r2SCAN+rVV10 gives monoclinic TaSbO5 in Cc, #9 a largest acousto-optic figure of merit for longitudinal sound of 2.30 10⁻¹⁵ s³/kg, a largest Brillouin figure n⁷p²/ρv of 40.0 10⁻⁹ m² s/kg, a change of the mean refractive index with pressure of 0.10 10⁻³ per GPa and a largest stress-optic coefficient of 8.43 per TPa.

r2SCAN meta-GGA predicts that trigonal SrGe4O9 in P321, #150 has a largest acousto-optic figure of merit for longitudinal sound of 0.49 10⁻¹⁵ s³/kg, a largest Brillouin figure n⁷p²/ρv of 29.4 10⁻⁹ m² s/kg, a change of the mean refractive index with pressure of 1.67 10⁻³ per GPa and a largest stress-optic coefficient of 4.07 per TPa.

r2SCAN+rVV10 gives triclinic BiZn2VO6 in P-1, #2 a largest acousto-optic figure of merit for longitudinal sound of 12.74 10⁻¹⁵ s³/kg, a largest Brillouin figure n⁷p²/ρv of 571 10⁻⁹ m² s/kg, a change of the mean refractive index with pressure of 9.19 10⁻³ per GPa and a largest stress-optic coefficient of 14.65 per TPa.

r2SCAN+rVV10 gives orthorhombic Ca2SnO4 in Pbam, #55 a largest acousto-optic figure of merit for longitudinal sound of 0.60 10⁻¹⁵ s³/kg, a largest Brillouin figure n⁷p²/ρv of 11.8 10⁻⁹ m² s/kg, a change of the mean refractive index with pressure of -0.16 10⁻³ per GPa and a largest stress-optic coefficient of 3.19 per TPa.

r2SCAN+rVV10 gives tetragonal CuGa3P2Se2 in P-4m2, #115 a largest acousto-optic figure of merit for longitudinal sound of 37.60 10⁻¹⁵ s³/kg, a largest Brillouin figure n⁷p²/ρv of 311.7 10⁻⁹ m² s/kg, a change of the mean refractive index with pressure of -14.03 10⁻³ per GPa and a largest stress-optic coefficient of 29.75 per TPa.

r2SCAN+rVV10 predicts that cubic Bi4Si3O12 in I-43d, #220 has a largest acousto-optic figure of merit for longitudinal sound of 2.97 10⁻¹⁵ s³/kg, a largest Brillouin figure n⁷p²/ρv of 128.6 10⁻⁹ m² s/kg, a change of the mean refractive index with pressure of 7.47 10⁻³ per GPa and a largest stress-optic coefficient of 3.41 per TPa.

r2SCAN+rVV10 gives tetragonal AgReO4 in I4_1/a, #88 a largest acousto-optic figure of merit for longitudinal sound of 104.27 10⁻¹⁵ s³/kg, a largest Brillouin figure n⁷p²/ρv of 1753 10⁻⁹ m² s/kg, a change of the mean refractive index with pressure of 33.38 10⁻³ per GPa and a largest stress-optic coefficient of 27.33 per TPa.